Crystal	Symmetry	Case	Functional	Remark	E_form [eV per atom]
V2CdBr6	C2/m, #12	two-dimensional crystal, 1L	DFT-LDA	not the ground state	-1.08
weissbergite (TlSbS2)	-	-	DFT (PBEsol)	-	-0.34